Calculations on FePtSb (P-62m, #189) with LAK yield a net spin moment of 1.00 Bohr magnetons per atom.
With PBE, we obtain for Ba2ZrRuO6 (Fm-3m, #225) ((001) plane strained biaxially by -3%, remaining dimensions unchanged) a net spin moment of 0.20 Bohr magnetons per atom.
Calculations on Sr3Ni2O5 (Immm, #71) ((100) biaxial strain, ε = -1.2%) with vdW-DF2 yield a net spin moment of 0.09 Bohr magnetons per atom.
Calculations on RuAg (P-6m2, #187) with r2SCAN (remark: doubtful) yield a net spin moment of 0.73 Bohr magnetons per atom.
With PBEsol, we obtain for VHI (P6_3/mmc, #194) (under 4 GPa pressure) a net spin moment of 1.00 Bohr magnetons per atom.
Calculations on nickel tungstate (P2/c, #13) ((100) plane strained biaxially by -3%, remaining dimensions unchanged) with PBEsol yield a net spin moment of 0.33 Bohr magnetons per atom.
With HSE06, we obtain for Tl3CeF6 (Fm-3m, #225) (under 0.5 GPa pressure) a net spin moment of 0.10 Bohr magnetons per atom.
Calculations on V2PAsS6 (Cm, #8) with PBE+D3(BJ) yield a net spin moment of 0.40 Bohr magnetons per atom.
With r2SCAN, we obtain for Mn (Im-3m) (remark: not the ground state; doubtful) a net spin moment of 1.14 Bohr magnetons per atom.
Calculations on nickel(II) sulfide (Fm-3m, #225) with PBE yield a net spin moment of 0.00 Bohr magnetons per atom.
With LDA (VWN), we obtain for FeNiB (Ima2, #46) ((001) biaxial strain, ε = +1.2%) a net spin moment of 0.64 Bohr magnetons per atom.
Experiment gives CoFe (CuZn type, Pm-3m) a saturation moment per atom of 2.35 μB (0 K, ordered state). With PBEsol, we obtain for CoFe (Amm2, #38) a net spin moment of 2.19 Bohr magnetons per atom.